HSEsol run on Sr5Se4Te in I4/m, (001) surface, 6.3 Å film (remark: doubtful: it includes the strain energy of another functional's geometry) finished: surface energy γ = 0.4 J/m^2